Simulation summary

With RPBE, we obtain for interstitial oxygen in the asymmetric Σ75 52.2° grain boundary (3 $\bar{4}$ 0)/(2 $\bar{1}$1 10) of body-centred cubic tungsten (117 sites prescreened with a machine-learned potential, this one at rank 38 from the most stable, 0.66 solute atoms per square nanometre) (remark: not checked against measurements) a ΔE$_{seg}$ (reference: solute at its most stable site in bulk W, negative = favourable) of -1.93 eV.